First-principles data

We ran r2SCAN+rVV10 with HSE06 band edges on the Pb_{Mg} defect in ordered Mg0.5Zn0.5Se in No. 115 (an ordered alloy) (remark: such peaks were too low in GaN) and found that its emission peak energy for radiative electron capture in charge state +1 is 1.36 eV.